Q: What does r2SCAN meta-GGA give for Ge on N's site in β-Si3N4 (P63/m) (on the N site with 3 Si neighbours at a mean 1.73 Å, net spin 0 μB at charge +3 and 1 μB at charge +2, in a metastable form at charge +3) (remark: one charge is never the lowest (negative U); one charge would lose its carrier to a band; such energies were too low in their lab check)?
A: The vertical emission energy for radiative electron capture at charge state +3 is 3.78 eV and the Franck-Condon photoionization energy for hole release from charge +3 is 1.21 eV.